Computed values

ZrGeTe in P4/nmm, tetragonal, (100) surface plane, 7.7 Å slab | GGA-PBE | work function: 4.26 eV
MoPt2-type VPt2 in Immm, (100) surface, 9.6 Å film | MEAM (force field) | surface energy: 2.75 J/m²